{"compound": "non-crystalline In-Zn oxide of metal composition In:Zn = 1:5", "system": "Zn atom (with a share of the trapped electrons; neighbours O at 2.05, 2.08 and 2.34 Å; H at 2.16 Å; nearest metal Zn at 2.52 Å; 1.7 Å from the defect) at an O vacancy holding one H (charge -1; as H on metal; the missing O was bonded to 1 In and 3 Zn; nearest metals Zn at 1.7 Å, Zn at 1.9 Å, In at 2.1 Å, Zn at 2.6 Å and Zn at 2.9 Å)", "method": "r2SCAN meta-GGA", "remark": "a learned potential made the glass; it may ionize in a larger cell; metals trap two of the electrons, and in HSE06 such forms are almost never as stable as charge +1", "sphere-projected s population difference for the same atom (defective minus defect-free)": 0.05}
{"compound": "amorphous In-Ga-Zn oxide (In:Ga:Zn = 1:3:2)", "system": "Zn atom (with a share of the trapped electrons; neighbours O at 1.97, 1.98 and 2.19 Å; nearest metal In at 2.62 Å; 2.77 Å from the defect) at interstitial H (charge -1; as a hydroxyl; nearest metals Zn at 2.4 Å, Ga at 2.4 Å, In at 2.7 Å, Zn at 2.8 Å and Zn at 2.8 Å)", "method": "r2SCAN meta-GGA", "remark": "a learned potential made the glass; metals trap two of the electrons, and in HSE06 such forms are almost never as stable as charge +1", "sphere-projected s population difference for the same atom (defective minus defect-free)": 0.07}
{"compound": "amorphous In-Ga-Zn-O (In:Ga:Zn = 1:1:4)", "system": "Zn atom (with a share of the trapped electrons; neighbours O at 1.94 and 2.06 Å; nearest metal Zn at 2.50 Å; 1.07 Å from the defect) at an O vacancy with one H 2.9 Å away (charge -1; as H on metal; the missing O was bonded to 4 Zn; the metals nearest to the vacant site are Zn at 1.1 Å, Zn at 1.6 Å, Zn at 2.2 Å, Zn at 3.2 Å and Zn at 3.3 Å)", "method": "r2SCAN meta-GGA", "remark": "a learned potential made the glass; metals trap two of the electrons, and in HSE06 such forms are almost never as stable as charge +1; includes a lasting rearrangement of the glass", "sphere-projected s population difference for the same atom (defective minus defect-free)": 0.14}
{"compound": "amorphous In-Ga-Zn-O (In:Ga:Zn = 5:1:6)", "system": "In atom (with a share of the trapped electrons; neighbours O at 2.15, 2.17, 2.24 and 2.49 Å; nearest metal Zn at 2.72 Å; 3.1 Å from the defect) at interstitial H (charge -1; as a hydroxyl; nearest metals Zn at 2.4 Å, Zn at 2.4 Å, In at 2.6 Å, In at 2.7 Å and Ga at 3.1 Å)", "method": "r2SCAN meta-GGA", "remark": "a learned potential made the glass; it may ionize in a larger cell; metals trap two of the electrons, and in HSE06 such forms are almost never as stable as charge +1", "sphere-projected s population difference for the same atom (defective minus defect-free)": 0.16}
{"compound": "non-crystalline Ga2O3", "system": "Ga atom (with a share of the trapped electrons; neighbours O at 1.89, 1.89 and 2.01 Å; nearest metal Ga at 2.53 Å; 1.37 Å from the defect) at an O vacancy (charge 0; the missing O was bonded to 3 Ga; nearest metals Ga at 1.4 Å, Ga at 1.5 Å, Ga at 2.3 Å, Ga at 3.3 Å and Ga at 3.3 Å)", "method": "r2SCAN meta-GGA", "remark": "a learned potential made the glass", "sphere-projected s population difference for the same atom (defective minus defect-free)": 0.13}
{"compound": "amorphous In-Ga-Zn-O (In:Ga:Zn = 4:1:1)", "system": "In atom (with a share of the trapped electrons; neighbours O at 2.15, 2.20, 2.26, 2.37 and 2.51 Å; nearest metal Ga at 2.81 Å; 1.71 Å from the defect) at an O vacancy with one H 2.6 Å away (charge -1; as H on metal; the missing O was bonded to 3 In and 1 Zn; the metals nearest to the vacant site are Ga at 1.7 Å, In at 1.7 Å, In at 2.5 Å, In at 2.9 Å and Zn at 3.2 Å)", "method": "r2SCAN meta-GGA", "remark": "a learned potential made the glass; metals trap two of the electrons, and in HSE06 such forms are almost never as stable as charge +1", "sphere-projected s population difference for the same atom (defective minus defect-free)": 0.09}
{"compound": "non-crystalline Ga-Zn oxide of metal composition Ga:Zn = 1:2", "system": "Ga atom (with a share of the trapped electrons; neighbours O at 1.89, 1.90 and 1.97 Å; nearest metal Zn at 2.47 Å; 3.17 Å from the defect) at interstitial H (charge -1; as a hydroxyl; nearest metals Zn at 2.5 Å, Ga at 2.5 Å, Zn at 2.6 Å, Zn at 2.7 Å and Zn at 3.0 Å)", "method": "r2SCAN meta-GGA", "remark": "a learned potential made the glass; metals trap two of the electrons, and in HSE06 such forms are almost never as stable as charge +1; includes a lasting rearrangement of the glass", "sphere-projected s population difference for the same atom (defective minus defect-free)": 0.10}
{"compound": "amorphous In-Ga-Zn oxide (In:Ga:Zn = 10:1:1)", "system": "In atom (with a share of the trapped electrons; neighbours O at 2.16, 2.22, 2.26 and 2.28 Å; nearest metal In at 2.87 Å; 1.91 Å from the defect) at an O vacancy with one H 2.3 Å away (charge -1; as H on metal; the missing O was bonded to 3 In; the metals nearest to the vacant site are In at 1.5 Å, In at 1.9 Å, In at 2.3 Å, In at 3.1 Å and In at 3.5 Å)", "method": "r2SCAN meta-GGA", "remark": "a learned potential made the glass; it may ionize in a larger cell; metals trap two of the electrons, and in HSE06 such forms are almost never as stable as charge +1", "sphere-projected s population difference for the same atom (defective minus defect-free)": 0.14}
{"compound": "non-crystalline In-Ga oxide of metal composition In:Ga = 2:1", "system": "In atom (with a share of the trapped electrons; neighbours O at 2.09, 2.13 and 2.23 Å; nearest metal In at 2.83 Å; 3.17 Å from the defect) at interstitial H (charge -1; as a hydroxyl; nearest metals In at 2.8 Å, In at 2.9 Å, Ga at 2.9 Å, In at 3.0 Å and In at 3.1 Å)", "method": "r2SCAN meta-GGA", "remark": "a learned potential made the glass; metals trap two of the electrons, and in HSE06 such forms are almost never as stable as charge +1; includes a lasting rearrangement of the glass", "sphere-projected s population difference for the same atom (defective minus defect-free)": 0.17}
{"compound": "non-crystalline In2O3", "system": "In atom (with a share of the trapped electrons; neighbours O at 2.16, 2.22, 2.27 and 2.33 Å; nearest metal In at 2.83 Å; 3.34 Å from the defect) at interstitial H (charge -1; as a hydroxyl; nearest metals In at 2.5 Å, In at 2.6 Å, In at 2.8 Å, In at 2.8 Å and In at 3.0 Å)", "method": "r2SCAN meta-GGA", "remark": "a learned potential made the glass; it may ionize in a larger cell; metals trap two of the electrons, and in HSE06 such forms are almost never as stable as charge +1; includes a lasting rearrangement of the glass", "sphere-projected s population difference for the same atom (defective minus defect-free)": 0.17}
{"compound": "amorphous In-Ga-Zn-O (In:Ga:Zn = 3:2:1)", "system": "Ga atom (with a share of the trapped electrons; neighbours O at 1.88, 1.92, 1.93 and 2.19 Å; nearest metal In at 2.85 Å; 1.76 Å from the defect) at an O vacancy holding one H (charge -1; as H on metal; the missing O was bonded to 1 In, 1 Ga and 1 Zn; nearest metals In at 1.7 Å, Ga at 1.8 Å, Ga at 2.7 Å, Ga at 3.1 Å and In at 3.7 Å)", "method": "r2SCAN meta-GGA", "remark": "a learned potential made the glass; metals trap two of the electrons, and in HSE06 such forms are almost never as stable as charge +1; includes a lasting rearrangement of the glass", "sphere-projected s population difference for the same atom (defective minus defect-free)": 0.05}
{"compound": "amorphous In-Ga oxide (In:Ga = 1:5)", "system": "Ga atom (with a share of the trapped electrons; neighbours O at 1.85, 1.86 and 1.92 Å; nearest metal Ga at 2.44 Å; 4.18 Å from the defect) at interstitial H (charge -1; as a hydroxyl; nearest metals Ga at 2.6 Å, Ga at 2.6 Å, Ga at 2.7 Å, Ga at 2.8 Å and Ga at 3.0 Å)", "method": "r2SCAN meta-GGA", "remark": "a learned potential made the glass; metals trap two of the electrons, and in HSE06 such forms are almost never as stable as charge +1; includes a lasting rearrangement of the glass", "sphere-projected s population difference for the same atom (defective minus defect-free)": 0.11}